Calculated properties

DFT (PBEsol) predicts that BAlN$_2$ (space group P-4m2) (-1.5% biaxial strain in the (001) plane, other dimensions held) (remark: doubtful) has a directionally averaged hole effective mass (harmonic mean) of 0.723 m₀.
DFT (PBEsol) gives tin(IV) oxide (space group P3$_2$21) (remark: doubtful) a directionally averaged hole effective mass (harmonic mean) of 3.930 m₀.